Simulation summary

tetragonal Ga<sub>4</sub>InP<sub>3</sub>As<sub>2</sub> [I-4m2] by r2SCAN+SOC -> conduction-band effective mass 0.09 m₀
triclinic GaPSSe<sub>3</sub> [P1] by r2SCAN-L -> conduction-band effective mass 0.81 m₀
Cd4Al3GaAs4O4 [P1] by DFT-HSE06 -> conduction-band effective mass 0.14 m₀
cubic HfRhBi intermetallic [F-43m] by DFT (LDA) -> conduction-band effective mass 0.20 m₀
monoclinic MgCdZnTe<sub>3</sub> (magnesium cadmium zinc telluride) [Cm] by DFT-PBEsol -> conduction-band effective mass 0.11 m₀
hexagonal AlNaSbH [P6<sub>3</sub>mc] by MN15-L -> conduction-band effective mass 0.32 m₀
rhombohedral Zn<sub>2</sub>Hg<sub>2</sub>S<sub>3</sub>Se [R3m] by DFT-HSE06 -> conduction-band effective mass 0.11 m₀
Y5LiS8 [I-4] by r2SCAN+SOC -> conduction-band effective mass 0.68 m₀
monoclinic SnGe<sub>3</sub>S<sub>3</sub>Te [Pm] by rVV10 (remark: doubtful) -> conduction-band effective mass 0.60 m₀
rhombohedral Al<sub>2</sub>Zn<sub>3</sub>S<sub>5</sub>Se [R3] by DFT-PBEsol -> conduction-band effective mass 0.21 m₀
ZnAl2SnAs4 [I-42m] by vdW-DF3-opt1 -> conduction-band effective mass 0.07 m₀
monoclinic Zn<sub>2</sub>CaPI<sub>3</sub> [Pm] by DFT (LDA) (remark: doubtful) -> conduction-band effective mass 0.43 m₀